{"formula": "clean NiSi(010) with adsorbed BF₃, face indexed in Pnma with b the shortest axis", "case": "undissociated, 0.89 molecules/nm²", "xc": "r²SCAN+rVV10", "remark": "the thin slab distorts; the surface is metastable, as it has a lower form; at best metastable, as a reacted form is lower in r2SCAN+rVV10", "shortest nonbonded distance from adsorbate F to surface Ni [Å]": 2.76, "largest change in B-F bond length on adsorption [Å]": 0.011}